Simulation summary

crystal, space group, functional, mean distance from Ag to its 8 nearest neighbours [Å]
Ca₄Cu₃AgCo₂O₄S₄, C222, DFT-PBEsol, 2.595
AgAu₂Sn, Cmc2₁, DFT-r2SCAN, 2.933